a free-standing (111) film of 2 cation layers cut from monoclinic (P21/c) HfO2, in-plane lattice relaxed, with areas as cut, bare / r2SCAN+rVV10 (remark: not checked against measurements; the film left that phase as it relaxed, and what it became depends on the search) / avg. cation Bader charge, cation layer no. 1 from surface, avg. of both faces: 2.66 e
T-phase (P42/nmc) Hf0.5Zr0.5O2 (100) film with 6 layers of metal ions and vacuum on both sides, indexed on a 3.6 × 3.6 × 5.2 Å cell, Hf and Zr in alternate planes, bare / r2SCAN+rVV10 (remark: not checked against measurements; the film left that phase as it relaxed, and what it became depends on the search) / avg. cation Bader charge, cation layer no. 1 from surface, avg. of both faces: 2.61 e / avg. cation Bader charge, cation layer no. 2 from surface, avg. of both faces: 2.64 e / avg. cation Bader charge, cation layer no. 3 from surface, avg. of both faces: 2.65 e
Pca2_1 ZrO2 (111) slab in vacuum (3 cation layers), polar axis c, with 4 × (O replaced by 2 F) on each face per 46 Å² cell / r2SCAN+rVV10 (remark: not checked against measurements; it may have no barrier to the lower form; only metastable) / average Bader charge per cation in cation layer 1 from the P+ surface: 2.74 e / average Bader charge per cation in cation layer 2 from the P+ surface: 2.69 e / average Bader charge per cation in cation layer 3 from the P+ surface: 2.75 e